compound	space group	theory	result
MoTlH₂Cl₈	P1̄	r2SCAN+U+rVV10	effective mass of electrons 2.00 m₀
calcium aluminum osmium oxide (CaAlOsO₆)	P3̄1c	r²SCAN	Os-site μ_spin magnitude (incl. SOC) 0.42 μ_B; total spin moment M_spin with spin–orbit coupling (SOC) 0.91 μB per formula unit
sodium cerium cadmium chloride (NaCeCdCl₆)	P3̄1c	r2SCAN+U	cerium 5d occupation number per atom 1.5; cerium 4f occupation number per atom 1.2; band center ε_4f − E_VBM of occupied Ce states -0.21 eV; cadmium 4d occupation number per atom 10; band center ε_4d − E_VBM of occupied Cd states -8.16 eV; chlorine 3p occupation number per atom 5.5
Ba₂PdCu₃Sn₄ intermetallic	P4̄m2	r²SCAN	real permittivity ε′ at 633 nm -7.8; ε″(633 nm) 10